First-principles data

r²SCAN+U predicts that LiCuO<sub>2</sub> in Fd-3m, #227 has a modulus of rigidity (G) of 84 GPa and a Young's modulus E of 209 GPa. r2SCAN gives ThMn<sub>2</sub>GaGe in I4mm, #107 a calculated energy band gap of 0.00 eV.